First-principles data

compound; space group; case; method; remark; result
W; Pm3̄n, #223; A15 structure, (011)[100] shear, all other stress components relaxed; r²SCAN; -; "length of the most stretched W–W bond at 0% shear strain 2.823 angstrom; length of the most stretched W–W bond at 1.4% shear strain 2.836 angstrom; length of the most stretched W–W bond at 3.5% shear strain 2.855 angstrom; length of the most stretched W–W bond at 7% shear strain 2.887 angstrom; length of the most stretched W–W bond at 10.5% shear strain 2.920 angstrom; length of the most stretched W–W bond at 14% shear strain 2.952 angstrom"
O_i near the SiO₂/Si₀.₅Ge₀.₅(001) interface, Si₀.₅Ge₀.₅ strained to Si; -; 0.8 Å from interface 2 inside Si₀.₅Ge₀.₅, charge-dependent bonding: 2 Si at 0, 2 Si at -2; HSE; "one site in one model; the defect moves or rebonds away from this site"; "total spin moment in charge state 0 0.00 Bohr magnetons; nearest-neighbour distance of the O atom (O–Si), q = 0 1.622 angstrom; IAO charge of the O atom, charge state 0 -0.90 e"
ZnMgO₂; Pmc2₁, #26; boron interstitial, alloy with ordered site occupancies; r²SCAN with HSE06 band edges; a lower state may be missing; "zero-phonon line (ZPL) for hole capture at q = +1 2.35 eV; Franck–Condon relaxation energy on hole trapping by the +1 charge state 1.37 eV; emission FWHM at 300 K for hole capture in charge state +1 0.74 eV"
amorphous indium gallium zinc oxide with an atomic ratio of In:Ga:Zn = 10:1:1; -; "O atom (bonded to 4 In; 3.82 Å from the defect) at an O vacancy (charge 0; the missing O was bonded to 4 In; nearest metals In at 1.8 Å, In at 2.0 Å, In at 2.4 Å, In at 2.7 Å and In at 3.9 Å)"; LAK on r²SCAN geometries; "such values missed their lab check; a learned potential made the glass"; ¹⁷O quadrupole coupling constant (C_Q) 1.02 MHz
heavily doped GaP (F-43m) with 3.12% substitution of P by Te ([Te] = 7.7×10²⁰ cm⁻³); -; without spin-orbit coupling, periodic arrangement of neutral dopant atoms, undoped bulk r2SCAN cell dimensions; LAK on r²SCAN geometries; "the same calculation in HSE06 missed its lab check; the sampled k-points may miss some valleys"; "Fermi energy measured from the top of the valence band 2.420 eV; m*_opt (electrons) 0.441 m0; unscreened plasma energy ħω_p 1.55 eV"
a free-standing (001) film of 6 cation layers cut from monoclinic (P21/c) Hf0.5Zr0.5O2; -; Hf and Zr in alternate planes, 2×1 cell, bare, doped with 1 La for Hf and 1 interstitial H per 53 Å² cell, dopants in the outermost cation layer at the face with the lower vacuum level before doping; one-shot HSE06 on r²SCAN+rVV10 orbitals and geometries; not checked against measurements; E_sol (from H₂O and hexagonal La₂O₃, releasing m-HfO₂) -2.141 eV per La
Si–N scission by H2O (aq, H₃PO₄-assisted) at corner SiH-NH of cage Si₄(NH)₆ (Si3N4 cluster model, H at other corners); -; extra explicit waters: 3, etchant: 1 M, mechanism: associative; r²SCAN-D4/SMD//B3LYP-D4; "this method missed its lab check; rough, as its top isn't a saddle; ωB97M-V's Si-N barriers are far below those from measured etch rates"; "maximum Gibbs energy rise from the reactants or any minimum to a later transition state at 25 °C 10.9 kJ/mol; log10 of the per-bond transition state theory rate in s⁻¹ at 25 °C in 1 M etchant 10.9"
HF-mediated Si–O bond scission in the SiO₂ model cluster Si(OH)₂F-OSi(OH)₃ in water; -; no additional explicit waters, 1 M etchant, associative pathway; LC-ωPBE-D3(BJ)/SMD//B3LYP-D4; this method missed its lab check; "reactant-complex free energy at 25 °C, referenced to the free reactants 4.4 kJ/mol; G(TS1) − G(separated reactants) for Si–F bond formation with H transfer at 25 °C 93.3 kJ/mol; G_rel of the intermediate (adduct, 25 °C, separated reactants as reference) 3.8 kJ/mol; ΔG‡ of the second TS (Si–O scission with H transfer, 25 °C) measured from the separated reactants 94.8 kJ/mol; Gibbs free energy of the product complex relative to the separated reactants at 25 °C -3.5 kJ/mol"
the gas-phase ligand exchange SiBr4 + SiH2I2 → SiBr3I + SiH2BrI; -; -; ωB97X-D3(BJ); -; "activation entropy at 298 K and 1 bar relative to the separated reactants on the singlet surface -172.7 J/(mol K); ΔZPE‡ (singlet, relative to separated reactants) 0.7 kJ/mol"
clean (110) surface of molybdenum; -; "band of the skeletal bend at N bonded to two C and two Mo (mixed with the skeletal bend at Mo bonded to 10 Mo and N; one mode per cell) at the reacting site after the step SiH3(NiPr2) → SiH3* + NiPr2*, slab model with a cell area of 1.1 nm²"; r²SCAN+rVV10; "not checked against measurements; the product may have lower forms"; infrared band strength per cell for out-of-plane polarisation 0.0 km/mol
hydroxylated α-cristobalite SiO₂(101) (single silanols, 4.9 OH/nm²); -; "gain peak (mostly the O-H stretch of hydrogen-bonded OH bonded to Si; the lower in wavenumber of 2 such) in the infrared difference spectrum (after less before, reacting groups only, field normal to the surface, 20 cm-1 line width) of the step Hf-O-H* + GaMe3 → Hf-O-GaMe2* + CH4 (earlier: HfCl4 binds at O-H and loses Cl as HCl, then H2O replaces the grafted group's Cl with OH, releasing HCl (three times)), slab model with a cell area of 1.6 nm²"; r²SCAN+rVV10; "such values missed their lab check in r2SCAN+rVV10; the product may have lower forms"; harmonic normal-mode frequency 3046 cm^-1
bare (1̄11) surface of monoclinic HfO₂; -; reaction N2H4 → NHNH2* + H* (dissociative adsorption), computational cell spanning 1.31 nm^2; r²SCAN+rVV10; charges from the smooth valence density; "Bader charge on the reacting Hf atom in the transition state 2.61 e; Bader charge on the reacting O atom in the transition state -1.33 e; Bader charge on the reacting N atom in the transition state -0.95 e; Bader charge on the reacting H atom in the transition state 0.61 e"